First-principles data

Crystal	Space group	Case	Functional	Mean O 1s core-level binding energy from core-hole calculations [eV]	Range of O 1s core-level binding energies across sites [eV]
orthorhombic AlPO4	Cmcm	element: O	r²SCAN, with a core hole	529.89	0.77